isolated neutral N–W diatomic system, pair energy minus the sum of the isolated-atom energies, lowest state found
functional: scalar-relativistic CCSD(T)
remark: not checked against measurements; lacks spin-orbit coupling, which matters here
interaction energy at a separation of 1.4 Å: -2.960 eV
interaction energy at a separation of 1.5 Å: -5.122 eV

an isolated pair of neutral K and Rh atoms, lowest electronic state found, relative to the separate atoms
functional: scalar-relativistic LDA
remark: not checked against measurements
interaction energy at a separation of 0.25 Å: 8984.7 eV
interaction energy at a separation of 0.3 Å: 5978.4 eV
interaction energy at a separation of 0.35 Å: 4089.4 eV
interaction energy at a separation of 0.4 Å: 2840.9 eV
interaction energy at a separation of 0.45 Å: 2040.2 eV
interaction energy at a separation of 0.5 Å: 1503.7 eV

isolated neutral F–Au diatomic system, pair energy minus the sum of the isolated-atom energies, lowest state found
functional: scalar-relativistic LDA
remark: not checked against measurements
interaction energy at a separation of 0.6 Å: 581.1 eV
interaction energy at a separation of 0.7 Å: 330.3 eV
interaction energy at a separation of 0.8 Å: 194.7 eV
interaction energy at a separation of 0.9 Å: 116.6 eV
interaction energy at a separation of 1 Å: 69.19 eV
interaction energy at a separation of 1.1 Å: 39.76 eV

an isolated pair of neutral Sn and Te atoms, lowest electronic state found, relative to the separate atoms
functional: scalar-relativistic ωB97M-V
remark: not checked against measurements
interaction energy at a separation of 2.4 Å: -3.673 eV

isolated neutral Ni–Br diatomic system, pair energy minus the sum of the isolated-atom energies, lowest state found
functional: scalar-relativistic LDA
remark: not checked against measurements
interaction energy at a separation of 1.2 Å: 34.10 eV
interaction energy at a separation of 1.3 Å: 19.41 eV
interaction energy at a separation of 1.4 Å: 10.10 eV
interaction energy at a separation of 1.5 Å: 4.179 eV
interaction energy at a separation of 1.6 Å: 0.454 eV
interaction energy at a separation of 1.8 Å: -3.183 eV

isolated neutral P–Lu diatomic system, pair energy minus the sum of the isolated-atom energies, lowest state found
functional: scalar-relativistic LDA
remark: not checked against measurements
interaction energy at a separation of 1.2 Å: 45.50 eV
interaction energy at a separation of 1.3 Å: 28.40 eV
interaction energy at a separation of 1.4 Å: 17.62 eV
interaction energy at a separation of 1.5 Å: 10.59 eV
interaction energy at a separation of 1.6 Å: 5.652 eV
interaction energy at a separation of 1.8 Å: -0.400 eV

isolated neutral Ar–Hf diatomic system, pair energy minus the sum of the isolated-atom energies, lowest state found
functional: scalar-relativistic LDA
remark: not checked against measurements; lacks spin-orbit coupling, which matters here
interaction energy at a separation of 1 Å: 137.0 eV
interaction energy at a separation of 1.1 Å: 90.49 eV
interaction energy at a separation of 1.2 Å: 59.97 eV
interaction energy at a separation of 1.3 Å: 40.35 eV
interaction energy at a separation of 1.4 Å: 27.34 eV
interaction energy at a separation of 1.5 Å: 18.53 eV

an isolated pair of neutral Ti and Ni atoms, lowest electronic state found, relative to the separate atoms
functional: scalar-relativistic r2SCAN
remark: not checked against measurements
interaction energy at a separation of 0.5 Å: 1085.4 eV
interaction energy at a separation of 0.6 Å: 550.3 eV
interaction energy at a separation of 0.7 Å: 298.0 eV

isolated neutral Rh–Lu diatomic system, pair energy minus the sum of the isolated-atom energies, lowest state found
functional: scalar-relativistic LDA
remark: not checked against measurements
interaction energy at a separation of 1.4 Å: 21.33 eV
interaction energy at a separation of 1.5 Å: 9.501 eV
interaction energy at a separation of 1.6 Å: 2.246 eV
interaction energy at a separation of 1.8 Å: -4.625 eV
interaction energy at a separation of 2 Å: -6.634 eV

an isolated pair of neutral Y and Pd atoms, lowest electronic state found, relative to the separate atoms
functional: scalar-relativistic CCSD(T)
remark: not checked against measurements
interaction energy at a separation of 0.3 Å: 10674.5 eV
interaction energy at a separation of 0.45 Å: 3612.0 eV
interaction energy at a separation of 0.5 Å: 2611.5 eV
interaction energy at a separation of 0.6 Å: 1480.5 eV
interaction energy at a separation of 0.7 Å: 887.9 eV
interaction energy at a separation of 0.8 Å: 532.9 eV

an isolated pair of neutral P and Zr atoms, lowest electronic state found, relative to the separate atoms
functional: scalar-relativistic r2SCAN
remark: not checked against measurements; r2SCAN's free Zr atom has a configuration that isn't the lowest in CCSD(T)
interaction energy at a separation of 1.5 Å: 10.76 eV
interaction energy at a separation of 1.6 Å: 5.570 eV
interaction energy at a separation of 1.8 Å: -0.731 eV
interaction energy at a separation of 2 Å: -3.231 eV

isolated neutral B–Ti diatomic system, pair energy minus the sum of the isolated-atom energies, lowest state found
functional: scalar-relativistic r2SCAN
remark: not checked against measurements; r2SCAN's free Ti atom has a configuration that isn't the lowest in CCSD(T)
interaction energy at a separation of 0.6 Å: 172.4 eV
interaction energy at a separation of 0.7 Å: 99.33 eV
interaction energy at a separation of 0.8 Å: 56.29 eV
interaction energy at a separation of 0.9 Å: 32.01 eV
interaction energy at a separation of 1 Å: 18.26 eV
interaction energy at a separation of 1.1 Å: 10.19 eV

an isolated pair of neutral Mo and Ir atoms, lowest electronic state found, relative to the separate atoms
functional: scalar-relativistic LDA
remark: not checked against measurements
interaction energy at a separation of 0.35 Å: 10765.2 eV
interaction energy at a separation of 0.4 Å: 7383.7 eV
interaction energy at a separation of 0.45 Å: 5143.2 eV
interaction energy at a separation of 0.5 Å: 3634.2 eV
interaction energy at a separation of 0.6 Å: 1953.4 eV
interaction energy at a separation of 0.7 Å: 1122.8 eV

isolated neutral Mg–As diatomic system, pair energy minus the sum of the isolated-atom energies, lowest state found
functional: scalar-relativistic r2SCAN
remark: not checked against measurements
interaction energy at a separation of 1.1 Å: 43.71 eV
interaction energy at a separation of 1.2 Å: 30.18 eV
interaction energy at a separation of 1.3 Å: 21.20 eV
interaction energy at a separation of 1.4 Å: 14.98 eV
interaction energy at a separation of 1.5 Å: 10.56 eV
interaction energy at a separation of 1.6 Å: 7.109 eV

isolated neutral B–Cs diatomic system, pair energy minus the sum of the isolated-atom energies, lowest state found
functional: scalar-relativistic LDA
remark: not checked against measurements
interaction energy at a separation of 2 Å: -0.029 eV
interaction energy at a separation of 2.2 Å: -0.891 eV
interaction energy at a separation of 2.4 Å: -1.291 eV

an isolated pair of neutral P and I atoms, lowest electronic state found, relative to the separate atoms
functional: scalar-relativistic LDA
remark: not checked against measurements
interaction energy at a separation of 0.6 Å: 865.6 eV
interaction energy at a separation of 0.7 Å: 523.0 eV
interaction energy at a separation of 0.8 Å: 324.0 eV
interaction energy at a separation of 0.9 Å: 209.9 eV
interaction energy at a separation of 1 Å: 140.9 eV
interaction energy at a separation of 1.1 Å: 96.24 eV

an isolated pair of neutral F and Xe atoms, lowest electronic state found, relative to the separate atoms
functional: scalar-relativistic ωB97M-V
remark: not checked against measurements
interaction energy at a separation of 0.5 Å: 951.7 eV
interaction energy at a separation of 0.6 Å: 547.0 eV
interaction energy at a separation of 0.7 Å: 336.4 eV
interaction energy at a separation of 0.8 Å: 212.4 eV
interaction energy at a separation of 0.9 Å: 131.6 eV
interaction energy at a separation of 1 Å: 80.30 eV

isolated neutral P–Pb diatomic system, pair energy minus the sum of the isolated-atom energies, lowest state found
functional: scalar-relativistic PBE0
remark: not checked against measurements
interaction energy at a separation of 0.7 Å: 613.2 eV
interaction energy at a separation of 0.8 Å: 373.8 eV
interaction energy at a separation of 0.9 Å: 231.1 eV

isolated neutral Nb–Hg diatomic system, pair energy minus the sum of the isolated-atom energies, lowest state found
functional: scalar-relativistic CCSD(T)
remark: not checked against measurements
interaction energy at a separation of 1.4 Å: 50.34 eV
interaction energy at a separation of 1.5 Å: 34.10 eV
interaction energy at a separation of 1.6 Å: 23.15 eV
interaction energy at a separation of 1.8 Å: 10.54 eV
interaction energy at a separation of 2 Å: 4.531 eV
interaction energy at a separation of 2.2 Å: 1.686 eV

isolated neutral Mg–Pt diatomic system, pair energy minus the sum of the isolated-atom energies, lowest state found
functional: scalar-relativistic MP2
remark: not checked against measurements
interaction energy at a separation of 0.6 Å: 764.4 eV
interaction energy at a separation of 0.7 Å: 451.4 eV
interaction energy at a separation of 0.8 Å: 277.9 eV

isolated neutral Sn–I diatomic system, pair energy minus the sum of the isolated-atom energies, lowest state found
functional: scalar-relativistic Hartree-Fock
remark: not checked against measurements
interaction energy at a separation of 0.35 Å: 9642.2 eV
interaction energy at a separation of 0.4 Å: 6756.5 eV
interaction energy at a separation of 0.45 Å: 4908.3 eV
interaction energy at a separation of 0.5 Å: 3642.4 eV
interaction energy at a separation of 0.6 Å: 2066.7 eV
interaction energy at a separation of 0.7 Å: 1221.0 eV

isolated neutral He–Ge diatomic system, pair energy minus the sum of the isolated-atom energies, lowest state found
functional: scalar-relativistic CCSD(T)
remark: not checked against measurements
interaction energy at a separation of 2.2 Å: 0.123 eV
interaction energy at a separation of 2.4 Å: 0.048 eV

an isolated pair of neutral Cu and Ta atoms, lowest electronic state found, relative to the separate atoms
functional: scalar-relativistic CCSD(T)
remark: not checked against measurements; lacks spin-orbit coupling, which matters here
interaction energy at a separation of 1.5 Å: 12.36 eV
interaction energy at a separation of 1.6 Å: 7.403 eV
interaction energy at a separation of 1.8 Å: 2.101 eV
interaction energy at a separation of 2 Å: -0.211 eV
interaction energy at a separation of 2.2 Å: -1.154 eV

an isolated pair of neutral Ti and Pd atoms, lowest electronic state found, relative to the separate atoms
functional: scalar-relativistic ωB97M-V
remark: not checked against measurements
interaction energy at a separation of 1.2 Å: 42.75 eV
interaction energy at a separation of 1.3 Å: 25.65 eV
interaction energy at a separation of 1.4 Å: 14.90 eV
interaction energy at a separation of 1.5 Å: 8.295 eV
interaction energy at a separation of 1.6 Å: 4.296 eV
interaction energy at a separation of 1.8 Å: 0.493 eV